tetragonal NaGaSeTe (space group #99) was studied in PET-OMat-S (machine-learned potential), where its mean atomic volume equals 25 Å3/atom.

Within PET-OMat-S (machine-learned potential), SbAsTa2O8 (space group P1) is found to have a mean atomic volume of 14 Å3/atom.

Within r2SCAN+D3(BJ), 3R-MoSSe (space group #160) is found to have a mean atomic volume of 19 Å3/atom.

Within DFT (PBE), LuGaO3 (space group I4/mcm) is found to have a mean atomic volume of 11 Å3/atom.

Within r2SCAN meta-GGA, In2PAs (space group P3m1) is found to have a mean atomic volume of 27 Å3/atom.

Within r2SCAN meta-GGA, Ge3As4 (space group I-43d) (+0.8% biaxial strain in the (001) plane) is found to have a mean atomic volume of 23 Å3/atom.

InAl2As3 (space group P3m1) was studied in RPBE, where its mean atomic volume equals 26 Å3/atom.

SnSiO4 (space group Cmmm) was studied in WC, where its mean atomic volume equals 10 Å3/atom.